DFT results

1. NpSbS (P4/nmm): r²SCAN abs(m_spin) on Np (SOC) 3.53 μ_B
2. AlRuCoGe (F-43m): r²SCAN optical reflectivity R at 450 nm 49 %, optical reflectivity R at 550 nm 47 %, optical reflectivity R at 633 nm 48 %, optical reflectivity R at 650 nm 49 %
3. TlAuLi2 (F-43m): r²SCAN interband contribution to ε2 at 3 eV 1.7, interband contribution to ε2 at 5 eV 5.7
4. La10Bi8O27 (P1): r²SCAN shear modulus G 29.0 GPa, elastic modulus 75.2 GPa, Poisson's ratio σ 0.30, theoretical density 7.10 g cm⁻³, bulk modulus (K) 59.4 GPa, universal anisotropy index A^U 0.64